Simulation summary

At the DFT (PBEsol) level, Li2PbGeS4 [I-4] (in the unit cell of Li2PbGeSe4) shows an orientationally averaged effective hole mass (harmonic average) of 1.140 m_e.
According to DFT (PBEsol), lead bismuth titanium oxide (PbBi2TiO6) [R3] ((0001) in-plane biaxial strain of +2%) has an a-axis lattice constant of 5.994 Å, a cell length c of 14.46 Å, a density ρ of 8.517 g/cm3, a mean NN distance of 2.103 Å, a shortest center-to-vertex distance in the O coordination polyhedron of 1.904 Å and a maximum first-shell bond length around oxygen of 2.646 Å.
At the DFT (PBE) level, gallium aluminum antimonide (Ga2AlSb3) [Imm2] (+3.6% biaxial strain in (001), no Poisson relaxation) shows a calculated VBM–CBM gap of 0.00 eV.
At the DFT (r2SCAN) level, magnesium zinc manganese oxide (MgZnMnO4) [Imma] shows a net magnetic moment μ of 0.00 μB/atom.